| Compound | Space group | Case | Method | Result | experiment |
|---|---|---|---|---|---|
| NiO | - | sheet | PBE | DOS within ~0.4 eV of E_F 0.876 states/eV per atom; electron spin polarization in an energy window around E_F -55.03 %; largest local magnetic moment (spin contribution) 0.984 μ_B | - |
| Al4N3P | P3m1 | - | PBE | DOS within ~0.2 eV of E_F 0.057 states/eV per atom | - |
| zinc-blende indium nitride | - | - | PBEsol | unit-cell parameter a 4.980 Å; volumetric mass density 6.930 g/cm3; mean nearest-neighbour (NN) spacing 2.156 Å; shortest bond length from In to its first coordination sphere 2.156 Å; maximum first-shell bond length around indium 2.156 Å | a = 4.98 Å (cubic, 300 K), density 6.97 g/cm³ (cubic, X-ray) |
| GaAl2N3 | P3m1 | P3m1 atomic arrangement with 17% mixed pairs | LDA | atomic volume 11 Å3/atom | - |